OH-covered Cu2O(100) (5.6 bridging OH per nm²), a model for native Cu oxide, reaction O-H* + HfCl4 → O-HfCl3* + HCl at a full inhibitor layer of aniline (bound by aniline + OH* → C6H6N* + H2O; 4.2 per nm²), 1.43 nm² cell, gas at 10 Pa / transition-state theory on HSE06-D3(BJ)//r2SCAN+rVV10 (remark: not checked against measurements; with estimated vibrations) / log k (base 10, k in s⁻¹) for the surface reaction from the adsorbed state at 250 °C -4.5